DFT results

LiCuO (space group I4/mmm, tetragonal), temperature: 300 | DFT-HSE06 | lattice thermal conductivity along c at 300 K by the Boltzmann equation in HSE06: 6.05 W/(m K)
CaOs2Al10 (space group Cmcm, orthorhombic) | DFT-r2SCAN | density: 5.41 g/cm³ | energy above competing phases: -29 meV/atom | cohesive energy: 4.61 eV/atom | states at Fermi level: 0.31 per eV per atom
CaNiP2O7 (space group P-1, triclinic) | r2SCAN+U | net moment: 0.0 μB/atom
ThPd5Ag2 (space group I4/mmm, tetragonal), (1 1 4) slab | r2SCAN+rVV10 | surface energy: 1.6 J/m2